{"compound": "Zr2VFe3", "space_group": "R-3m", "system": "spins up-up-down", "method": "WC", "density of states within about 0.2 eV of the Fermi level [states/eV per atom]": 1.156, "largest spin moment on one atom [μB]": 0.001}
{"compound": "S2 Se1 Zn3", "space_group": "R3m", "method": "rev-vdW-DF2", "electron effective mass [m_e]": 0.14}